Simulation summary

Ga6PAs5 (C2), (100) surface, 6.0 Å film by PBEsol → ionization energy 5.1 eV
LuSbI6 (C2, no. 5), 2D form, 1L by HISS → ionization energy 7.0 eV